compound  system  theory  remark  result
hydroxylated monoclinic HfO2(001), with 7.6 bridging OH per nm²  C atom (bonded to 3 H and N; one of 8 alike) of intact adsorbed Hf(NMe2)4, coverage 0.95 per nm²  HSE06 ΔSCF on r2SCAN+rVV10 geometries  not checked against measurements; at best metastable, as a reacted form is lower  core-level C 1s binding-energy shift (relative to C bonded to 3 H and N in gaseous Hf(NMe2)4, a mean over 8 such atoms) -0.53 eV
4H-SiC(11-20)/SiO2 interface structure  C atom (bonded to 1 C at 1.56 Å and 3 Si at 1.92 to 1.95 Å; 1.7 Å from the defect's centre; 2.4 Å into the 4H-SiC from the interface) at a Si vacancy (charge +1; spin moment 1 μB; 3.8 Å into the 4H-SiC from the interface) in a stack  PBEsol ΔSCF on HSE06 geometries  atoms' shifts narrowly missed their lab check; one small model of the interface; the mean of any spin-split line; atoms move off their sites  core-level C 1s binding-energy shift (relative to the mean line inside the 4H-SiC without the defect) 1.11 eV
amorphous SiO2 with 4.1 OH per nm²  C atom (in a molecule with no bond to the surface; bonded to 3 H and C; one of 2 alike) of intact adsorbed HNEt2, coverage 0.69 per nm²  HSE06 ΔSCF on r2SCAN+rVV10 geometries  not checked against measurements; one small patch, and a learned potential made the glass; the surface is metastable, as it has a lower form; at best metastable, as a reacted form is lower  core-level C 1s binding-energy shift (relative to C bonded to 3 H and C in gaseous HNEt2) -0.46 eV
ruthenium (0001) bearing a complete H adlayer in the fcc positions  C atom (in a molecule with no bond to the surface; bonded to 3 H and In; one of 3 alike) of intact adsorbed InMe3, surface coverage 0.99 nm⁻²  RPBE ΔSCF on r2SCAN+rVV10 geometries  not checked against measurements  core-level C 1s binding-energy shift (relative to C bonded to 3 H and In in gaseous InMe3, after adding the adsorbate-free surface's work function) -1.75 eV
hydroxylated monoclinic ZrO2(-111), with 4.5 bridging OH per nm²  C atom (bonded to H, 2 C and Hf; C-C 1.41 to 1.42 Å, C-Hf 2.53 Å; one of 5 alike) of intact adsorbed HfCp2Cl2, coverage 0.75 per nm²  HSE06 ΔSCF on r2SCAN+rVV10 geometries  not checked against measurements; partly dissociated, with a bond stretched by over 18%; at best metastable, as a reacted form is lower; a bond of the surface opens  core-level C 1s binding-energy shift (relative to C bonded to H, 2 C and Hf in gaseous HfCp2Cl2) -1.31 eV
pristine Rh(111)  C atom (bonded to O and 3 C) of intact adsorbed tBuOH, surface coverage 1.01 nm⁻²  RPBE ΔSCF on r2SCAN+rVV10 geometries  not checked against measurements  core-level C 1s binding-energy shift (relative to C bonded to O and 3 C in gaseous tBuOH, after adding the adsorbate-free surface's work function) -0.52 eV
clean TiN(100) slab  C atom (bonded to 2 H, N and C) of intact adsorbed HNEtMe, surface coverage 0.86 nm⁻²  r2SCAN ΔSCF on r2SCAN+rVV10 geometries  not checked against measurements; the hole is probably overscreened in this small cell  core-level C 1s binding-energy shift (relative to C bonded to 2 H, N and C in gaseous HNEtMe, after adding the adsorbate-free surface's work function) -1.28 eV; final-state (screening) part of the C 1s shift (relative to C bonded to 2 H, N and C in gaseous HNEtMe, after adding the adsorbate-free surface's work function) -2.15 eV
bare W(110)  C atom (in C8H21N2Si; bonded to 2 H, N and C; C-N 1.46 Å, C-C 1.52 Å; one of 2 alike) of reacted SiH2(NEt2)2 (split into C8H21N2Si (on W) and H (on W)), coverage 0.67 per nm²  PBEsol ΔSCF on r2SCAN+rVV10 geometries  not checked against measurements; other products may be lower; the hole is probably overscreened in this small cell; a charge-transfer final state, so the main line may lie higher  core-level C 1s binding-energy shift (relative to C bonded to 2 H, N and C in gaseous SiH2(NEt2)2, after adding the adsorbate-free surface's work function) -0.30 eV
pristine (0001) facet of β-phase Si3N4  C atom (in C12H9Co2O6; bonded to 2 C and 2 Co) of reacted dicobalt hexacarbonyl tert-butylacetylene (split into C12H9Co2O6 (on N and Si) and H (on N)), surface coverage 0.67 nm⁻²  r2SCAN ΔSCF on r2SCAN+rVV10 geometries  not checked against measurements; the surface is metastable, as it has a lower form; other products may be lower  core-level C 1s binding-energy shift (relative to C bonded to 2 C and 2 Co in gaseous CCTBA) -0.86 eV; initial-state part of the C 1s shift (relative to C bonded to 2 C and 2 Co in gaseous CCTBA) 0.32 eV; final-state (screening) part of the C 1s shift (relative to C bonded to 2 C and 2 Co in gaseous CCTBA) -1.18 eV
bare Cu(111)  C atom (in C4H10AlO; bonded to 3 H and C; one of 2 alike) of the adsorbed product of the step AlMe2(OiPr) → AlMe(OiPr)* + Me*, coverage 1.14 per nm²  r2SCAN ΔSCF on r2SCAN+rVV10 geometries  not checked against measurements; the product may have lower forms  core-level C 1s binding-energy shift (relative to C bonded to 3 H and C in gaseous AlMe2(OiPr), after adding the adsorbate-free surface's work function) -0.78 eV; initial-state part of the C 1s shift (relative to C bonded to 3 H and C in gaseous AlMe2(OiPr), after adding the adsorbate-free surface's work function) 1.11 eV; final-state (screening) part of the C 1s shift (relative to C bonded to 3 H and C in gaseous AlMe2(OiPr), after adding the adsorbate-free surface's work function) -1.89 eV
clean GaAs(110) slab  C atom (bonded to 3 H and N; one of 6 alike) of intact adsorbed ZrCp(NMe2)3, surface coverage 0.74 nm⁻²  PBEsol ΔSCF on r2SCAN+rVV10 geometries  not checked against measurements  core-level C 1s binding-energy shift (relative to C bonded to 3 H and N in gaseous ZrCp(NMe2)3) -0.22 eV
clean anatase TiO2(101)  C atom (in CH3; bonded to 3 H, and to Ti of the surface; one of 2 alike) of the adsorbed product of the step AlMe2* → AlMe* + Me* (earlier: AlMe3 monomer dissociates at its bond to Me), surface coverage 0.86 nm⁻²  PBEsol ΔSCF on r2SCAN+rVV10 geometries  not checked against measurements; the product may have lower forms  core-level C 1s binding-energy shift (relative to C bonded to 3 H and Al in gaseous AlMe3) -1.57 eV
4H-silicon carbide  Si-site Hg (Hg_Si), 4H polytype, charge -2, on the Si site with 4 C at 1.89 to 1.90 Å, atom: C with 3 Si at 1.80 to 1.81 Å and 1 Hg at 2.18 Å, 2.2 Å from the defect  HSE06 ΔSCF on r2SCAN geometries  such values missed their lab check  core-level C 1s binding-energy shift (relative to the same site in the perfect crystal) -1.76 eV; core-level C 1s binding-energy shift (relative to the mean over C's sites in the perfect crystal) -1.73 eV
pristine Mo(110)  C atom (bonded to 3 H and C, and to Mo of the surface) of intact adsorbed Ta(NtBu)(NEt2)3, surface coverage 0.65 nm⁻²  RPBE ΔSCF on r2SCAN+rVV10 geometries  not checked against measurements  core-level C 1s binding-energy shift (relative to C bonded to 3 H and C in gaseous Ta(NtBu)(NEt2)3, a mean over 6 such atoms, after adding the adsorbate-free surface's work function) -0.97 eV
Si(100)-(2×1), with one NH2 and one H on each dimer, and every NH2 on the same side of the row  C atom (bonded to 2 H, C and Ga; one of 3 alike) of intact adsorbed GaEt3, coverage 0.85 per nm²  r2SCAN ΔSCF on r2SCAN+rVV10 geometries  not checked against measurements  core-level C 1s binding-energy shift (relative to C bonded to 2 H, C and Ga in gaseous GaEt3) -2.06 eV; initial-state part of the C 1s shift (relative to C bonded to 2 H, C and Ga in gaseous GaEt3) -0.80 eV; final-state (screening) part of the C 1s shift (relative to C bonded to 2 H, C and Ga in gaseous GaEt3) -1.26 eV
hydroxylated α-Al2O3(0001) (15.3 bridging OH/nm²)  C atom (in a molecule with no bond to the surface; bonded to 3 H and O) of intact adsorbed Hf(MeCp)2Me(OMe), surface coverage 0.73 nm⁻²  HSE06 ΔSCF on r2SCAN+rVV10 geometries  not checked against measurements  core-level C 1s binding-energy shift (relative to C bonded to 3 H and O in gaseous Hf(MeCp)2Me(OMe)) -1.13 eV
bare Co(0001)  C atom (in C3H9Si; bonded to 3 H and Si; one of 3 alike) of the adsorbed product of the step SiHMe3 → SiMe3* + H*, coverage 1.19 per nm²  r2SCAN ΔSCF on r2SCAN+rVV10 geometries  not checked against measurements; the product may have lower forms  core-level C 1s binding-energy shift (relative to C bonded to 3 H and Si in gaseous SiHMe3, after adding the adsorbate-free surface's work function) -1.49 eV; initial-state part of the C 1s shift (relative to C bonded to 3 H and Si in gaseous SiHMe3, after adding the adsorbate-free surface's work function) 0.92 eV; final-state (screening) part of the C 1s shift (relative to C bonded to 3 H and Si in gaseous SiHMe3, after adding the adsorbate-free surface's work function) -2.41 eV
bare Ir(111)  C atom (bonded to H, 2 C and Co; C-C 1.50 to 1.51 Å, C-Co 2.02 Å) of intact adsorbed CoCp2, coverage 0.98 per nm²  r2SCAN ΔSCF on r2SCAN+rVV10 geometries  not checked against measurements; partly dissociated, with a bond stretched by over 18%; may be in another magnetic state  core-level C 1s binding-energy shift (relative to C bonded to 4 H in gaseous CH4, after adding the adsorbate-free surface's work function) -1.97 eV; initial-state part of the C 1s shift (relative to C bonded to 4 H in gaseous CH4, after adding the adsorbate-free surface's work function) 2.27 eV; final-state (screening) part of the C 1s shift (relative to C bonded to 4 H in gaseous CH4, after adding the adsorbate-free surface's work function) -4.24 eV
hydroxylated wurtzite ZnO(0001) with a bridging OH density of 5.6 × 10¹⁴ cm⁻²  C atom (bonded to 3 H and C; one of 2 alike) of intact adsorbed ZnEt2, surface coverage 0.92 nm⁻²  PBEsol ΔSCF on r2SCAN+rVV10 geometries  not checked against measurements; the slab has an unscreened polarization field; at best metastable, as a reacted form is lower; a bond of the surface opens  core-level C 1s binding-energy shift (relative to C bonded to 3 H and C in gaseous ZnEt2) -2.17 eV
distorted, bare (100) slab of cubic TaN  C atom (bonded to H and 2 C, and to Ta of the surface; C-C 1.49 Å, C-surface Ta 2.29 Å; one of 2 alike) of intact adsorbed benzene, surface coverage 0.65 nm⁻²  PBEsol ΔSCF on r2SCAN+rVV10 geometries  not checked against measurements; the thin slab distorts; the surface is metastable, as it has a lower form; the slab is probably too thin, so it may be 0.4 eV off  core-level C 1s binding-energy shift (relative to C bonded to H and 2 C in gaseous C6H6, after adding the adsorbate-free surface's work function) -2.69 eV